Computed values

We ran MACE-MPA-0 (machine-learned potential) on orthorhombic Mg2Pb2S3Se [Cmm2] (remark: without LO-TO splitting) and found that its highest Γ-point phonon frequency is 269 1/cm.
We ran MACE-MPA-0 (machine-learned potential) on cubic MgMoF6 [Fm-3m] (remark: without LO-TO splitting) and found that its highest Γ-point phonon frequency is 584 1/cm.
When Ni2CoAl4 [P4/mmm] is calculated with MACE-MPA-0 (machine-learned potential) (remark: without LO-TO splitting), the highest Γ-point phonon frequency is 353 1/cm.
When triclinic C8H5ClN4 [P-1] (under 4.5 GPa pressure) is calculated with r2SCAN+D3(BJ) (remark: without LO-TO splitting), the highest Γ-point phonon frequency is 3262 1/cm.
We ran DFT-PBEsol on cubic Laves phase ZrCo2 (under biaxial strain of +1% in the (001) plane) (remark: without LO-TO splitting) and found that its highest Γ-point phonon frequency is 305 1/cm.
We ran PET-OMat-S (machine-learned potential) on Ru3Co5 [Cmmm] (remark: without LO-TO splitting) and found that its highest Γ-point phonon frequency is 242 1/cm.
When monoclinic Co2FeNi6 [C2/m] is calculated with MACE-MPA-0 (machine-learned potential) (remark: without LO-TO splitting), the highest Γ-point phonon frequency is 252 1/cm.
We ran DFT-PBEsol on trigonal GeC [P3m1] (under 20 GPa pressure) (remark: without LO-TO splitting) and found that its highest Γ-point phonon frequency is 869 1/cm.